Calculated properties

At the SevenNet-0+D3(BJ) (machine-learned potential) level, N incorporated on the O sublattice (6-fold site) in tetragonal TiHfSr2O6 in I4/m (1 out of 18) shows a substitution energy E_sub of 4.87 eV. At the GGA-PBEsol level, Al incorporated on the Si sublattice (site 1 of 2) in tetragonal SnHfSi2O8 in I-4m2 (1 out of 6) shows a substitution energy E_sub of 2.48 eV. At the GGA-PBEsol level, Ga substituting for Sn in SnGe2Se2Te in P3m1 (1 in 4) shows a substitution energy E_sub of 0.23 eV. According to DFT-LDA, Mo incorporated on the Hf sublattice in D023 Al3Hf (1 out of 10) has a substitution energy E_sub of 1.12 eV. According to PBE+D3(BJ), Hf incorporated on the Zr sublattice in trigonal Sn2ZrS4Se2 in P3m1 (1 out of 4) has a substitution energy E_sub of -0.03 eV. According to GGA-PBEsol, Zn incorporated on the Ni sublattice (4-fold site) in orthorhombic Ni2LaAs2 in Cmme (1 out of 12) has a substitution energy E_sub of 0.60 eV. According to GGA-PBEsol, F incorporated on the O sublattice (site 3 of 3) in orthorhombic TiO2 in C2221 (1 out of 24) (remark: doubtful: it includes the strain energy of another functional's geometry) has a substitution energy E_sub of 0.69 eV. At the GGA-PBEsol level, Na incorporated on the Ca sublattice in tetragonal Li2Ca in I41/amd (1 out of 8) shows a substitution energy E_sub of 0.18 eV. According to r2SCAN meta-GGA, Hf incorporated on the Ti sublattice (site 1 of 3) in Al2Ti5C3 MAX phase (1 out of 20) (remark: doubtful: it includes the strain energy of another functional's geometry) has a substitution energy E_sub of 0.29 eV. According to GGA-PBEsol, Mn incorporated on the Ti sublattice in tetragonal NbTiZrN3 in I4mm (1 out of 5) (remark: doubtful) has a substitution energy E_sub of 3.77 eV. At the PET-OMat-S (machine-learned potential) level, Sn incorporated on the In sublattice (site 2 of 6) in monoclinic In6PAs3Sb2 in Cm (1 out of 12) shows a substitution energy E_sub of 0.14 eV. According to GGA-PBE, Te substituting for S in WS2 in P63/mmc (1 in 16) (remark: doubtful: it includes the strain energy of another functional's geometry) has a substitution energy E_sub of 1.31 eV.